Q: What does a hydrogen-like model (on r2SCAN's band mass) give for the point defect As_Si in tetragonal Ga₂SiTe [I4̄2d] (remark: a hydrogen-like estimate)?
A: The donor ionisation energy E_C − E_D calculated with HSE06 is 0.01 eV and the distance of the deepest charge transition level from the closer band edge, calculated with HSE06 is 0.01 eV.

Q: What does the study of a defect in HSE06 (with r2SCAN's lattice and size correction) give for Br on O's site in orthorhombic Y2Mo3O12 [Pbcn]?
A: The donor ionisation energy E_C − E_D calculated with HSE06 is 1.71 eV, the defect acceptor charge transition level (CTL) relative to E_V from the HSE06 hybrid functional is 5.50 eV and the distance of the deepest charge transition level from the closer band edge, calculated with HSE06 is 1.71 eV.

Task: estimate the the study of a defect in HSE06 (with r2SCAN's lattice and size correction) result for the point defect Ta_Sm in rhombohedral samarium oxyfluoride [R3̄m] (remark: 4f levels left out).
Answer: donor ionisation energy E_C − E_D calculated with HSE06 1.26 eV, defect acceptor charge transition level (CTL) relative to E_V from the HSE06 hybrid functional 5.15 eV and distance of the deepest charge transition level from the closer band edge, calculated with HSE06 1.70 eV

Q: What does the study of a defect in HSE06 (with r2SCAN's lattice and size correction) give for the point defect Sn_Y in monoclinic Y₂MoO₆ [C2/c]?
A: The donor ionisation energy E_C − E_D calculated with HSE06 is 0.68 eV and the distance of the deepest charge transition level from the closer band edge, calculated with HSE06 is 0.68 eV.

Task: estimate the a hydrogen-like model (on r2SCAN's band mass) result for the point defect Sb_Mg in α-magnesium orthogermanate (remark: a hydrogen-like estimate).
Answer: donor ionisation energy E_C − E_D calculated with HSE06 0.10 eV

Task: estimate the the study of a defect in HSE06 (with r2SCAN's lattice and size correction) result for the point defect Rh_Ga in α-gallium nitride.
Answer: donor ionisation energy E_C − E_D calculated with HSE06 1.71 eV, defect acceptor charge transition level (CTL) relative to E_V from the HSE06 hybrid functional 2.06 eV and distance of the deepest charge transition level from the closer band edge, calculated with HSE06 1.49 eV

Q: What does the study of a defect in HSE06 (with r2SCAN+rVV10's lattice and size correction) give for interstitial Cl in MgHg2Cd2Te5 [I-4m2]?
A: The donor ionisation energy E_C − E_D calculated with HSE06 is 0.56 eV, the defect acceptor charge transition level (CTL) relative to E_V from the HSE06 hybrid functional is 0.50 eV and the distance of the deepest charge transition level from the closer band edge, calculated with HSE06 is 0.50 eV.

Task: estimate the a hydrogen-like model (on r2SCAN's band mass) result for the point defect Zr_In in tetragonal ordered In₀.₅Ga₀.₅N [I4̄2d] (remark: a hydrogen-like estimate).
Answer: donor ionisation energy E_C − E_D calculated with HSE06 0.01 eV and distance of the deepest charge transition level from the closer band edge, calculated with HSE06 0.01 eV

Q: What does the study of a defect in HSE06 (with r2SCAN's lattice and size correction) give for the point defect Cᵢ in orthorhombic inverse perovskite Ca₃SiO [Pnma]?
A: The donor ionisation energy E_C − E_D calculated with HSE06 is 0.54 eV, the defect acceptor charge transition level (CTL) relative to E_V from the HSE06 hybrid functional is 0.34 eV and the distance of the deepest charge transition level from the closer band edge, calculated with HSE06 is 0.27 eV.

Task: estimate the the study of a defect in HSE06 (in r2SCAN's lattice) result for the point defect Cuᵢ in triclinic BaSm₅Al₃Si₉ON₂₀ [P1] (remark: 4f levels left out).
Answer: donor ionisation energy E_C − E_D calculated with HSE06 1.30 eV, defect acceptor charge transition level (CTL) relative to E_V from the HSE06 hybrid functional 2.80 eV and distance of the deepest charge transition level from the closer band edge, calculated with HSE06 1.30 eV

Task: estimate the a hydrogen-like model (on r2SCAN's band mass) result for the point defect Alᵢ in tetragonal ordered Ge₀.₂₅Si₀.₇₅ [P4̄m2] (remark: a hydrogen-like estimate).
Answer: donor ionisation energy E_C − E_D calculated with HSE06 0.03 eV and distance of the deepest charge transition level from the closer band edge, calculated with HSE06 0.03 eV

Task: estimate the the study of a defect in HSE06 (with r2SCAN's lattice and size correction) result for the point defect As_Cd in rhombohedral CdGa₄P₄S [R3m].
Answer: donor ionisation energy E_C − E_D calculated with HSE06 1.36 eV, defect acceptor charge transition level (CTL) relative to E_V from the HSE06 hybrid functional 1.47 eV and distance of the deepest charge transition level from the closer band edge, calculated with HSE06 0.97 eV

Task: estimate the the study of a defect in HSE06 (with r2SCAN+rVV10's lattice and size correction) result for vanadium on the cadmium site in monoclinic Mg₂CdSe₃ [Cc].
Answer: donor ionisation energy E_C − E_D calculated with HSE06 1.27 eV and distance of the deepest charge transition level from the closer band edge, calculated with HSE06 1.27 eV

Q: What does the study of a defect in HSE06 (with r2SCAN's lattice and size correction) give for the point defect W_Si in 3C-silicon carbide [F4̄3m]?
A: The donor ionisation energy E_C − E_D calculated with HSE06 is 0.46 eV and the distance of the deepest charge transition level from the closer band edge, calculated with HSE06 is 1.11 eV.

Task: estimate the the study of a defect in HSE06 (with r2SCAN+rVV10's lattice and size correction) result for the point defect Zr_Bi in orthorhombic Bi₂O₂(TeO₃) [Aem2].
Answer: donor ionisation energy E_C − E_D calculated with HSE06 0.76 eV, defect acceptor charge transition level (CTL) relative to E_V from the HSE06 hybrid functional 2.54 eV and distance of the deepest charge transition level from the closer band edge, calculated with HSE06 0.76 eV

Q: What does the study of a defect in HSE06 (with r2SCAN's lattice and size correction) give for the point defect Ti_Hf in o-hafnium oxide [Pca2₁]?
A: The donor ionisation energy E_C − E_D calculated with HSE06 is 5.19 eV, the defect acceptor charge transition level (CTL) relative to E_V from the HSE06 hybrid functional is 3.58 eV and the distance of the deepest charge transition level from the closer band edge, calculated with HSE06 is 2.51 eV.